First-principles data

| Compound | Space group | Case | Method | Remark | Surface energy [J m-2] |
|---|---|---|---|---|---|
| Ba2AgSi(11-20) | R3m, No. 160 | 4.6-Å-thick slab | DFT-LDA | doubtful: it includes the strain energy of another functional's geometry | 0.71 |
| ordered CdS0.75Se0.25(010) | C2/m, No. 12 | 7.7-Å-thick slab | DFT-LDA | doubtful: it includes the strain energy of another functional's geometry | 0.73 |
| RbSrCl2Br(100) | P4/mbm, No. 127 | 3.8-Å-thick slab | HSE | - | 0.24 |
| WRh2(001) | I4_1/amd, No. 141 | 11.5-Å-thick slab | r2SCAN+SOC | - | 3.34 |